First-principles data

formula	theory	remark	result
Ti_W in free-standing monolayer 2H-WS2 under 2% biaxial compressive strain	r2SCAN+rVV10	a lower bound, as the guest's own compounds aren't counted; not checked against measurements	uncharged-defect formation energy (W-rich, μ_Ti from bulk hcp Ti) -0.22 eV; uncharged-defect formation energy (S-rich, μ_Ti from bulk hcp Ti) -2.73 eV
(Co_MoV_Se) pair in suspended monolayer 2H-MoSe2	rev-vdW-DF2	not checked against measurements	formation energy when neutral (from hcp Co, bcc Mo and solid Se) 4.35 eV
Nb_Pd in a penta-PdSe2 single layer without substrate	r2SCAN+rVV10	a lower bound, as the guest's own compounds aren't counted; not checked against measurements	E_f (q = 0, Se-rich, μ_Nb = μ(bcc Nb)) -0.23 eV; E_f (q = 0, Pd-rich, μ_Nb = μ(bcc Nb)) 0.27 eV
NO_S substitutional complex in monolayer 1T-HfS2 without substrate	rev-vdW-DF2	not checked against measurements	formation energy when neutral (from N2 gas, O2 gas and α-S) -0.99 eV
substitutional P at the Se site in a freestanding 2H-WSe2 monolayer under a tensile biaxial strain of 2%	DFT-HSE06	a lower bound, as the guest's own compounds aren't counted; not checked against measurements	E_f (q = 0), W-rich, μ_P from black P 0.56 eV; E_f (q = 0), Se-rich, μ_P from black P 1.51 eV